DFT results

KMn3 [#194], u: 5.9, double counting: fixed, bands: r2scan, kelvin: 600 | r2SCAN+DMFT at 600 K with U = 5.9 eV and a fixed double counting, paramagnetic, with an assumed rate for phonons | DMFT resistivity in the paramagnetic state at 600 K 280 μΩ-cm | paramagnetic-state thermoelectric power at 600 K from dynamical mean-field theory 1 μV K⁻¹
Ta2O3F3 [R-3m] | G0W0 from r2SCAN | reduction in band dispersion at E_F by G₀W₀ corrections to r²SCAN 8 % | G0W0 occupied bandwidth (r2SCAN starting point) 0.49 eV | quasiparticle renormalization factor Z at E_F from G₀W₀ on top of r²SCAN 0.58